DFT results

DFT (PBEsol) predicts that lithium gallium ditelluride (LiGaTe2) in I4/mcm, #140 has a minimum optical phonon frequency ω_min at the Γ point (imaginary modes negative) of -81.96 cm⁻¹.
SevenNet-0 (machine-learned potential) gives Ti2GeO in R-3m, #166 (remark: without LO-TO splitting) a highest Γ-point phonon frequency of 342 cm⁻¹.
DFT (PBEsol) predicts that Al2Ag2STeSe2 in C2, #5 has a calculated energy gap of 1.15 eV.
DFT (PBEsol) gives TaNbWCu in P4mm a calculated energy gap of 0.00 eV.
r2SCAN meta-GGA gives Mo4Nb3Ta in Pmmm, #47 (ε_[010] = +0.8%, uniaxial) an electronic DOS in a window of about ±0.2 eV centered on the Fermi energy of 0.597 states/eV per atom, a strain energy Es of 0.681 meV/atom and an applied uniaxial stress (σ > 0 for tension) of 1.508 GPa.
HSE06 hybrid DFT gives Pt5Ti3 in P4/mmm, #123 an electronic DOS in a window of about ±0.2 eV centered on the Fermi energy of 0.320 states/eV per atom.
HSE06+D3(BJ) gives ZnSbSe2S in P-1, #2 a calculated energy gap of 1.08 eV.
As measured, unstrained MgGeP2 (sphalerite, F-43m) has a density of 2.92 g/cm³ (298 K, X-ray). HSE06 hybrid DFT gives magnesium germanium diphosphide (MgGeP2) in I-42d, #122 (-1% (100) biaxial strain) a lattice parameter c of 10.51 Å, a density of 3.026 g cm⁻³, a mean nearest-neighbor separation of 2.375 Å, a shortest bond length from P to its first coordination sphere of 2.321 Å, a longest P bond length in the first coordination shell of 2.534 Å and a strain component in the direction normal to (100) of 0.967 %.
SevenNet-0+D3(BJ) (machine-learned potential) predicts that PbGa2Br6 in R3, #146 (-4.5% (0001) biaxial strain) has a minimum optical phonon frequency ω_min at the Γ point (imaginary modes negative) of 17.44 cm⁻¹.
MACE-MPA-0 (machine-learned potential) predicts that Hf2Nb2N3 in I4/mmm has a ΔEf of -1.34 eV/atom.
HSE06 hybrid DFT predicts that GaAu2LuS4 in I-4, #82 has a density of 6.842 g cm⁻³, a mean nearest-neighbor separation of 2.382 Å, a unit-cell parameter a of 5.655 Å, a lattice parameter c of 11.64 Å and an average distance from the Au site to its 4 nearest neighbors of 2.527 Å.
HSE06 hybrid DFT gives Be2CuAlTe4 in I-42m a minimum optical phonon frequency ω_min at the Γ point (imaginary modes negative) of 78.37 cm⁻¹.
r2SCAN meta-GGA gives Ga2MgSe3Te in P1, #1 (ε_[010] = -0.75%, uniaxial) a low-frequency dielectric constant of 9.2.
HSE06 hybrid DFT predicts that orthorhombic perovskite lanthanum yttriate (+2.4% (001) biaxial strain) has a calculated direct band gap of 6.331 eV.
MS1 predicts that Ag2BaP2 in I4/mmm, #139 has a ΔEf of -0.44 eV/atom.
DFT-LDA predicts that MgCdSSe in R3m, #160 (-1.5% (0001) biaxial strain) has a V/N of 24.2 Å³/atom.